Q: What does RPBE on rescaled r2SCAN geometries give for an unsupported (110) film with a thickness of 1.41 nm, made of CuAl2 [I4/mcm] (atomic layers: 13, termination: Al on both faces, as-cut spacing to next Al layer: 1.35 Å)?
A: The Fermi-level DOS per atom is 0.362 states/(eV atom).

Task: estimate the r2SCAN on PBEsol geometries result for randomly placed O atoms on N sites in ZrN [Fm-3m] (2.9 per 100 lattice sites, or 6% of the N sites).
Answer: Fermi-level DOS per atom 0.31 states/(eV atom)